DFT results

YBi3Se4 [Pm-3m, No. 221]
functional: LDA
remark: doubtful: it includes the strain energy of another functional's geometry
formation energy per atom: -0.52 eV per atom

CSi3 [P3m1, No. 156]
functional: LDA
remark: doubtful: it includes the strain energy of another functional's geometry
formation energy per atom: 0.29 eV per atom